Calculated properties

compound & symmetry & case & method & remark & result \\
\hline
C at the asymmetric 52.2° grain boundary (3 -4 0)/(2 -11 10) (Σ75) in bcc Mo & - & lowest arrangement found, 1.34 solute atoms per nm² & r2SCAN + Landauer transport & this method missed its lab check on pure metals' clean boundaries & change in specific resistance relative to the clean grain boundary 0.044 fΩ m²; resistance-area product 0.988 fΩ m²; electron reflection coefficient R (mean), (3 $\bar{4}$ 0) side incidence 54.1 %; electron reflection coefficient R (mean), (2 $\bar{1}$1 10) side incidence 53.4 %; Landauer conductance per unit cross-sectional area 0.5443 ×10¹⁵ S/m² \\
gas-phase DEA channel Ir(CO)(N$_2$) + e⁻ → Ir(CO)⁻ + N$_2$ & - & - & ωB97M-V//ωB97X-D3(BJ) & not checked against measurements; unsure, as CCSD(T) disagrees; includes a large, rough spin-orbit shift & thermochemical threshold at 0 K 0.18 eV \\
ZrO$_2$:Sr (Pca2₁, 3.12% cation-site substitution, 1.56% of O sites vacant for charge balance) & - & no applied stress, one SQS realization with cell contents Zr$_{31}$SrO$_{63}$ & LDA & not checked against measurements & ε$_∞$ (mean) 5.43 \\
4H-SiC(0001), with one OH on each top Si atom & - & ordered monolayer of the silanetriol C18H40O3Si (O-H* + R-Si(OH)3 → O-Si(OH)2R* + H2O, R = octadecyl), 4.07 molecules per nm², 1 per cell & rev-vdW-DF2 & this kind of calculation missed its lab check; on the hexagonally stacked one of this polytype's two terraces; such tilts were far too large; the silanes aren't cross-linked & chain tilt angle from the surface normal 45 degrees \\
ZrO$_2$ with the monoclinic P21/c structure, Sr acceptors on 3.12% of the cation sublattice, O-site vacancies (1.56%) providing charge compensation & - & in-plane cell vectors of the polar phase's (111) plane scaled by +2% biaxial strain, own orientation of lowest energy, one special quasi-random Zr$_{31}$SrO$_{63}$ cell & r2SCAN+rVV10 & - & Sr effective coordination number 5.8; average bond length of Sr 2.418 angstrom; Zr effective coordination number 6.6; average bond length of Zr 2.138 angstrom; O effective coordination number 3.3; average bond length of O 2.137 angstrom \\
antipolar orthorhombic (Pbca) Hf0.5Zr0.5O2 with Al on 6.25% of the cation sites, Si on 3.12% of the cation sites and compensating vacancies on 1.56% of the O sites & - & stress-free, one quasi-random Zr15Hf14Al2SiO63 cell & PBEsol & not checked against measurements & computed energy band gap (counting any defect levels) 3.60 eV \\
titanium trialuminide & I4/mmm, No. 139 & Al-Ti divacancy, tetragonal D0_22-ordered, space group I4/mmm (No. 139) & RPBE & not checked against measurements & binding energy of the complex for Al vacancy and Ti vacancy (> 0 is attractive) 0.33 eV \\
single Cs atom on freestanding pristine monolayer ZrS$_2$ in the 1T phase & - & adatom at its adsorption site, supercell with 48 sheet atoms & r2SCAN+rVV10 & the spin state depends on the k-mesh & HOMO level, with the atom-side vacuum level as zero -3.94 eV; lowest unoccupied level relative to vacuum on the atom side -3.87 eV \\
CpAl(N(CH$_3$)$_2$)2 on Al/Ir-terminated IrAl(110) & - & - & detailed balance with unit sticking on rev-vdW-DF2 & this method missed its lab check on binding energies & log10 of the desorption rate constant in s⁻¹ at 200 °C -16.6; log10 of the desorption rate constant in s⁻¹ at 300 °C -10.0; log10 of the desorption rate constant in s⁻¹ at 400 °C -5.4 \\
Mg adatom on porous free-standing graphene lacking one six-atom ring, with 6 in-plane N atoms taking the place of the rim atoms & - & - & RPBE on r2SCAN+rVV10 geometries & the same calculation in r2SCAN+rVV10 missed its lab check & E$_{sheet}$ + E$_{free}$ atom − E$_{sheet}$+atom at the most stable site 3.53 eV; energy of the most strongly bound site measured from the adatom state on the pristine sheet -3.59 eV \\
a-InGaZnO (In:Ga:Zn = 1:3:2) & - & O atom (bonded to 2 Ga and 2 Zn at 1.89 to 2.04 Å), quenched, defect-free, sample ID 7 & LAK on r2SCAN geometries & such values missed their lab check; a learned potential made the glass & NQCC C_Q for ¹⁷O 2.36 MHz \\
low-density a-InGaZnO$_4$ (ρ = 5.24 g/cm³) & - & Zn atom (bonded to 4 O at 1.86 to 2.38 Å), quenched, defect-free, sample ID 3 & LAK on r2SCAN geometries & such values missed their lab check; a learned potential made the glass & electric quadrupole interaction constant C_Q(⁶⁷Zn) 43.1 MHz \\
rock-salt magnesium oxide & - & point defect As$_{O}$, q = +1, 2 unpaired spins & HSE06 & - & As–Mg interatomic distance (6 closest Mg neighbours) 2.33 angstrom; As–Mg stretching force constant for the 6 nearest Mg neighbors 9.7 eV/Å² \\
homogeneous gas reaction in which Ga(CH$_3$)$_3$ and SiH$_2$I$_2$ swap ligands to yield Ga(CH$_3$)$_2$I and SiH$_2$ICH$_3$ & - & - & transition-state theory with Eckart tunneling on PBE0-D3(BJ)//ωB97X-D3(BJ) & not checked against measurements & log10 of the high-pressure-limit rate constant (cm³ molecule⁻¹ s⁻¹) at 100 °C -26.5; log10 of the high-pressure-limit rate constant (cm³ molecule⁻¹ s⁻¹) at 200 °C -24.0; log10 of the high-pressure-limit rate constant (cm³ molecule⁻¹ s⁻¹) at 300 °C -22.4; log10 of the high-pressure-limit rate constant (cm³ molecule⁻¹ s⁻¹) at 400 °C -21.2 \\
cubic gallium antimonide & - & point defect Si$_{Ga}$, q = +1 & PBEsol (partly with r2SCAN force constants) + T-matrix & not checked against measurements; the defect's scattering is probably a little low; a weak resonance can come from the cell's size; the host's gap nearly or wholly closes in this functional & resonance frequency for phonon scattering 2.4 THz \\
La-doped, O-deficient tetragonal ZrO$_2$ (P42/nmc) with La on 6.25% of cation sites and compensating vacancies on 1.56% of O sites & - & in-plane cell vectors of the polar phase's (001) plane scaled by -1% biaxial strain, own orientation of lowest energy, one special quasi-random Zr$_{30}$La$_2$O$_{63}$ cell & r2SCAN+rVV10 & not checked against measurements & minimum pseudocubic lattice parameter 5.036 angstrom; intermediate pseudo-cubic cell parameter 5.141 angstrom; max(a$_{pc}$, b$_{pc}$, c$_{pc}$) 5.247 angstrom \\
H_i in the interfacial region of Si$_4$O$_5$N$_2$ on Si(001) & - & 5.5 Å deep in the Si from interface 1, bonds to 2 Si at charge +1 vs. 1 Si at charge -1 & HISS & one site in one model; a metastable level in HSE06; its depth differs with its charge; the same calculation in HSE06 missed its lab check & E$_t$ − E$_v$ (0/-1), Si 1.08 eV \\
wurtzite AlN with Zn on 8.33% of the cation sites and Si on 8.33% of the cation sites & - & (0001) film at -2% biaxial strain, one quasi-random Al40Zn4Si4N48 cell & r2SCAN & the same calculation in r2SCAN+rVV10 missed its lab check & optical dielectric constant normal to the c-axis 4.27; ion-clamped dielectric constant parallel to c 4.54 \\
free-standing (110) slab of cubic (Fm-3m) ZrO$_2$ with 12 cation layers & - & symmetry-restricted, without adsorbates & LDA on r2SCAN+rVV10 geometries & not checked against measurements; keeps its phase only while its symmetry is held & surface energy per unit area (mean of both faces) 1.65 J m⁻²; relative energy ΔE referenced to monoclinic P21/c bulk 408.5 meV per cation; magnitude of the vacuum potential step across the slab 0.00 eV \\
germanium dangling bond with three silicon neighbors near the interface between SiO$_2$ and relaxed Si$_{0.75}$Ge$_{0.25}$(001) & - & 0.5 Å into the Si0.75Ge0.25 from interface 2, total charge 0, reaction: Ge• + H2 → Ge-H + H & LC-ωPBE & one path at one site in one model; the released atom ends up bonded, not free; the reactants have a lower arrangement; the same calculation in HSE06 missed its lab check & forward activation energy 0.51 eV; reaction energy -0.88 eV \\
one Al atom on a free-standing h-BN sheet, one layer thick, with a 21.8° grain boundary built from 5-7 dislocation cores with B-B bonds & - & TS for passing through the sheet & r2SCAN+rVV10 & - & deformation energy of the sheet 6.53 eV \\
amorphous HfF$_4$ (a-HfF$_4$) & - & reaction Hf(acac)2* + 2 F* → Hf vacancy + HfF2(acac)2(g) at a top Hf atom (originally bonded to 6 F), periodic surface cell, 1.39 nm² in area & HSE06-D3(BJ)//r2SCAN+rVV10 & not checked against measurements; a state may be metastable; one site of one small amorphous model & energy cost of releasing the etch product from the surface into the gas phase 3.38 eV \\
amorphous HfO$_2$/amorphous SiO$_2$ heterostructure & - & Ti on Hf's site (charge -4; spin moment 2 μB; at the interface; nearest its centre are Ti at 0.0 Å, O at 2.1 Å and O at 2.2 Å) in a stack & PBEsol on HSE06 geometries & atoms' shifts narrowly missed their lab check; one small model of the interface; includes a wider rearrangement of the stack; atoms move off their sites & initial-state O 1s BE with the defect minus that without it, for one atom 2.1 Å from the defect center -1.07 eV; defect-induced initial-state O 1s binding-energy shift for one atom 2.2 Å from the defect center (lower-valued of 2 site types at that distance) -1.02 eV; defect-induced initial-state O 1s binding-energy shift for one atom 2.2 Å from the defect center (higher-valued of 2 site types at that distance) -0.66 eV; initial-state O 1s BE with the defect minus that without it, for one atom 2.3 Å from the defect center -1.12 eV; initial-state O 1s BE with the defect minus that without it, for one atom 2.4 Å from the defect center -1.34 eV; initial-state Si 2p BE with the defect minus that without it, for one atom 2.6 Å from the defect center -1.88 eV \\
NH$_2$/NH-terminated amorphous Si$_3$N$_4$ (4.3 NH$_2$/nm², 4.3 NH/nm²) & - & (2,4-dimethylpentadienyl)(ethylcyclopentadienyl)ruthenium adsorbed on a full inhibitor layer of acetylacetone (enol) (bound by Hacac + NH2* → C5H7O2* + NH3; 3.4 per nm²), 10 Pa gas pressure, 1.16 nm² cell & transition-state theory on optB88-vdW//r2SCAN+rVV10 & not checked against measurements; one patch of a glass that a learned potential made; the slab has a lower form; with estimated vibrations & log10(equilibrium coverage) of the molecularly adsorbed species at 250 °C, as a fraction of sites and with reactions neglected -6.8 \\
anatase phase of TiO$_2$ & - & (001) film at 50% of the full misfit strain on SrVO$_3$, space group I41/amd & DD-PBE0 on r2SCAN+rVV10 geometries & not checked against measurements & computed energy band gap 3.43 eV \\
amorphous In-Zn oxide (In:Zn = 5:1) & - & Zn atom (bonded to 4 O at 1.86 to 2.05 Å), defect-free, quenched sample 2 & LAK on r2SCAN geometries & such values missed their lab check; a learned potential made the glass & electric quadrupole interaction constant C_Q(⁶⁷Zn) 29.0 MHz \\
silicon & Fd$\bar{3}$m, No. 227 & C on Si's site at the extrinsic stacking fault on (111), q = 0 & r2SCAN & - & Bader charge on C at the site closest to the fault plane -2.48 e; shortest interatomic distance from C at the site adjacent to the fault plane (closest site) 2.013 angstrom; Q$_{Bader}$(C), far from the fault -2.48 e; nearest-neighbor distance of C far from the fault 2.011 angstrom; V$_{rel}$ (far from the fault) -24.9 Å3 \\
the aqueous conversion of [Bi(NO3)(H2O)7]²⁺ (square antiprismatic, singlet, ligand bound by 1 O) to [Bi(NO3)(H2O)5]²⁺ (pentagonal bipyramidal, singlet, ligand bound by 2 O) & - & balanced by liquid water; ligand, in any protonation state: nitrate & LC-ωPBE-D3(BJ)/SMD//B3LYP-D4 with no outer waters & not checked against measurements & standard Gibbs energy difference (products − reactants) at 25 °C 0.6 kJ mol⁻¹ \\
Σ = 19 (116) symmetrical tilt boundary about the [1$\bar{1}$0] axis in b.c.c. Ta & - & - & RPBE & not checked against measurements & work of separation, W$_{sep}$ 3.68 J m⁻² \\
gaseous Rh(NH2) & - & name: amidorhodium & PBE0-D3(BJ)//ωB97X-D3(BJ) & not checked against measurements; not a one-electron transition, so may not be a spectrum's first strong band & vertical detachment energy (VDE) of the anion 0.86 eV \\
alpha-Al2O3 & R-3c & Mo on Al's site, in its lowest form at each charge & r2SCAN & not checked against measurements & relaxation volume in charge state 0 9.3 Å3 \\
a-InGaZnO (In:Ga:Zn = 2:1:3) & - & In atom (neighbours O at 2.15, 2.15, 2.21 and 2.28 Å; H at 1.75 Å; nearest metal Zn at 2.87 Å; 1.75 Å from the defect) at interstitial H (charge -1; as H on metal; nearest metals In at 1.8 Å, In at 2.5 Å, In at 2.9 Å, In at 3.2 Å and Zn at 3.3 Å) & LAK on r2SCAN geometries & such values missed their lab check, which had only other elements; a learned potential made the glass; usually not the lowest form at this charge & ¹¹⁵In NMR quadrupolar coupling parameter C_Q -383 MHz; electric-field-gradient (EFG) asymmetry η 0.23 \\